Simulation summary

ordered Zn$_2$Ge$_{0.5}$Si$_{0.5}$O$_4$ (space group I-4)
functional: PW91
remark: doubtful: it includes the strain energy of another functional's geometry
heat of formation: -1.85 eV per atom

B1 Fe1 Mo1 (space group P-62m)
functional: DFT (PBEsol)
heat of formation: -0.44 eV per atom

Ba2 Co1 Si3 (space group Fddd)
functional: DFT (PBE)
heat of formation: -0.34 eV per atom

Bi1 Ge2 In1 S5 (space group P3m1)
functional: rVV10
heat of formation: -0.47 eV per atom